Calculated properties

compound & space group & case & functional & result \\
\hline
Al3 Cu3 Ti2 & Pmmm, #47 & - & HSEsol & density of states within about 0.4 eV of the Fermi level 0.538 states/eV per atom \\
Pt2 S2 Se4 Ti1 & P-3m1, #164 & neutral V$_{\mathrm{S}}$ center, cell size N$_{atoms}$ = 36 & rVV10 & density of states within about 0.4 eV of the Fermi level 0.403 states/eV per atom \\
Cu2 Pd1 & I4/mmm, #139 & neutral Cu$_{\mathrm{Pd}}$ center, cell size N$_{atoms}$ = 27 & HSEsol & density of states within about 0.4 eV of the Fermi level 0.197 states/eV per atom \\
Mg3NbCo8 & P3m1 & neutral Mg vacancy (next to 12 Co and 4 Mg), 36-atom cell & r2SCAN+rVV10 & density of states within about 0.4 eV of the Fermi level 0.827 states/eV per atom; spin polarisation near the Fermi level -48.78 %; largest spin moment on one atom 1.885 μB \\